Compound; Symmetry; Case; Functional; Result
monoclinic Ir₂P₁₀Pt₃; P2₁/c; -; HSE; "theoretical Eg (direct) 1.47 eV; theoretical band gap with SOC 1.20 eV"
ZnTi3N2; P63/mmc; (0001) surface; r²SCAN; surface energy 1.9 J/m^2
rhombohedral B₁₂Li₂MgSc₂Ti₂; R3m; -; r²SCAN; "ρ 3.13 g/cm^3; E_hull (compound itself excluded from the hull) 20 meV/atom; cohesion energy 5.78 eV per atom; D(EF) 0.22 per eV per atom"
tetragonal PSi; P4₂/m; carriers: holes; full matrix elements in PBEsol, on HSE06's bands; full-matrix-element hole mobility 38 cm²/Vs
rhombohedral O₂₅P₆Si₂Sn₃; R-3; -; r²SCAN; "ρ 3.19 g/cm^3; E_hull (compound itself excluded from the hull) -5 meV/atom; cohesion energy 5.44 eV per atom"
KHf2Zr6As4Te8; P-3m1; -; r²SCAN; cell volume per atom 31 Å^3/atom
cubic CaPtSi (111); P2₁3; -; r²SCAN; surface energy 1.3 J/m^2
trigonal Mg₃Mn₂Mo₇N₁₄OZn₃; P3m1; -; r²SCAN; E_form -0.8 eV per atom